First-principles data

DyAgPb(0001) slab (P63mc, no. 186), outermost layer Ag, subsurface Pb and, on the other side, outermost layer Dy, subsurface Pb by r²SCAN -> mean surface energy 1.27 J/m², mean tensile surface stress averaged over directions -0.2 N/m
CuInTeS(011) slab (I212121, no. 24), outermost layer Cu, subsurface S and, on the other side, outermost layer Te, subsurface In by r2SCAN+rVV10 -> mean surface energy 0.49 J/m², mean tensile surface stress averaged over directions -0.1 N/m
Mg5In3 (Fmmm), (001) surface, ending in MgIn over 2 Mg and, on the other side, ending in 2 Mg over In by r²SCAN -> mean surface energy 0.71 J/m², mean tensile surface stress averaged over directions 0.8 N/m
9R-CsNiF3(10-11) slab, outermost layer Cs, subsurface F and, on the other side, outermost layer CsF, subsurface Cs by r2SCAN+U -> mean surface energy 0.33 J/m², filled surface states above valence top 0.19 eV, empty surface states below conduction bottom 0.76 eV, mean tensile surface stress averaged over directions 0.3 N/m